Simulation summary

wurtz-stannite Ag<sub>2</sub>CdSiS<sub>4</sub>, mercury incorporated on the cadmium sublattice, 1 out of 4 by r2SCAN meta-GGA => energy of substitution 1.20 eV